First-principles data

Compound  Space group  System  Functional  Remark  Result
MgIn2Se4  P-42m  -  PBEsol  -  second-order elastic constant C33 39.21 GPa; second-order elastic constant C44 21.73 GPa; ν_VRH 0.287; longitudinal wave velocity of the polycrystalline aggregate 3.340 km/s; transverse sound velocity vt of the polycrystalline aggregate 1.826 km/s; Debye temperature from elastic constants 200.1 K
Rh3Sn  Pm-3m  -  r²SCAN  -  volume 15.1 Å^3/atom
MgTa2Ti  P4/mmm  -  HSE06  without LO-TO splitting  top zone-centre optical mode 261 cm-1
4Hb-tantalum disulphide  -  -2.25% biaxial strain in the (11-20) plane  r²SCAN+D3(BJ)  -  lowest optical-branch frequency at the BZ center (negative for an imaginary mode) 23.17 cm-1
Mo3S5Te  Cm  -  rVV10  without LO-TO splitting  top zone-centre optical mode 421 cm-1
ordered PbSe0.75Te0.25  Pmmm  -  r²SCAN  -  ΔEf -0.62 eV per atom
MgZn2STeSe  C2  -  r²SCAN  -  hole effective mass (harmonic mean over directions) 0.409 m₀; maximum phonon frequency at Γ (simulation cell) 334.6 cm-1; enthalpy of mixing ΔH_mix from the Imm2 end members MgZn2SSe2 and MgZn2STe2 8.425 meV/atom
AlSnTe3  P-31m  -1% biaxial strain in the (0001) plane  rVV10  -  lowest optical-branch frequency at the BZ center (negative for an imaginary mode) 19.89 cm-1